First-principles data

CsAlSbH (R3m, #160) by PET-MAD-S 1.6 (machine-learned potential) → Hill-averaged shear modulus G_H 17.42 GPa, Hill Young's modulus E_H 42.92 GPa, elastic tensor component C11 56.49 GPa, elastic tensor component C12 21.49 GPa, elastic tensor component C13 11.12 GPa, elastic tensor component C33 44.00 GPa
W3Zn2CdAl6 (Fmmm, #69) by PET-OMat-S (machine-learned potential) → Hill-averaged shear modulus G_H 102.0 GPa, Hill Young's modulus E_H 246.9 GPa, highest Gamma-point phonon wavenumber of the calculated cell 381.9 cm^-1, ΔH_mix relative to WZnAl2 (I4/mmm) and WCdAl2 (I4/mmm) 11.29 meV per atom, ν_VRH 0.210, longitudinal wave velocity of the polycrystalline aggregate 5.710 km s⁻¹
Cd4HgSTe4 (R3m) by PET-MAD-S 1.6+D3(BJ) (machine-learned potential) → Hill-averaged shear modulus G_H 11.83 GPa, Hill Young's modulus E_H 32.52 GPa, elastic tensor component C11 63.04 GPa, elastic tensor component C12 33.69 GPa, elastic tensor component C13 30.76 GPa, elastic tensor component C33 71.14 GPa
CaMg7 (P-6m2, #187) by PET-OMAD-S (machine-learned potential) → Hill-averaged shear modulus G_H 14.14 GPa, Hill Young's modulus E_H 36.87 GPa, highest Gamma-point phonon wavenumber of the calculated cell 241.8 cm^-1, ΔE_mix vs. P63/mmc Mg and P63/mmc Ca 4.308 meV per atom, ν_VRH 0.304, longitudinal wave velocity of the polycrystalline aggregate 5.300 km s⁻¹
YTaN2O (Pmc21, #26) by PET-OMat-S (machine-learned potential) → Hill-averaged shear modulus G_H 87.93 GPa, Hill Young's modulus E_H 221.0 GPa, ν_VRH 0.257, longitudinal wave velocity of the polycrystalline aggregate 5.750 km s⁻¹, transverse elastic wave velocity in the polycrystal 3.290 km s⁻¹, Debye temperature from elastic wave velocities 464.9 K
Sc3ZnAl3Si2 (P-62m, #189) by PET-OMat-S (machine-learned potential) → Hill-averaged shear modulus G_H 52.00 GPa, Hill Young's modulus E_H 131.3 GPa, elastic tensor component C11 150.8 GPa, elastic tensor component C12 74.15 GPa, elastic tensor component C13 53.91 GPa, elastic tensor component C33 163.0 GPa
RuNi2Al3 (P4/mmm, #123) by PET-OMat-S (machine-learned potential) → Hill-averaged shear modulus G_H 90.11 GPa, Hill Young's modulus E_H 229.1 GPa, elastic tensor component C11 241.9 GPa, elastic tensor component C12 133.3 GPa, elastic tensor component C13 116.9 GPa, elastic tensor component C33 283.9 GPa
SrZnAsF (P4/nmm, #129) by PBEsol → Hill-averaged shear modulus G_H 32.78 GPa, Hill Young's modulus E_H 83.14 GPa, elastic tensor component C11 134.2 GPa, elastic tensor component C12 23.59 GPa, elastic tensor component C13 38.21 GPa
HfPd2Mg (P63/mmc, #194) by PET-MAD-S 1.6 (machine-learned potential) → Hill-averaged shear modulus G_H 39.54 GPa, Hill Young's modulus E_H 106.7 GPa, elastic tensor component C11 176.2 GPa, elastic tensor component C12 82.16 GPa, elastic tensor component C13 86.62 GPa, elastic tensor component C33 199.9 GPa
Zr2Ru (P-3m1, #164) by PET-MAD-S 1.6 (machine-learned potential) → Hill-averaged shear modulus G_H 46.22 GPa, Hill Young's modulus E_H 123.5 GPa, elastic tensor component C11 182.7 GPa, elastic tensor component C12 100.5 GPa, elastic tensor component C13 102.5 GPa, elastic tensor component C33 157.6 GPa
TiVC (I41md, #109) by SevenNet-l3i5 (machine-learned potential) (remark: doubtful: it relaxed to a cell whose proportions differ from the given one's by over 8%) → Hill-averaged shear modulus G_H 64.94 GPa, Hill Young's modulus E_H 174.0 GPa, elastic tensor component C11 277.4 GPa, elastic tensor component C12 115.0 GPa, elastic tensor component C13 154.0 GPa, elastic tensor component C33 228.7 GPa
Ta2HfSi6 (C222, #21) by PET-OMat-S (machine-learned potential) → Hill-averaged shear modulus G_H 114.1 GPa, Hill Young's modulus E_H 278.8 GPa, ν_VRH 0.222, longitudinal wave velocity of the polycrystalline aggregate 6.086 km s⁻¹, transverse elastic wave velocity in the polycrystal 3.640 km s⁻¹, Debye temperature from elastic wave velocities 484.3 K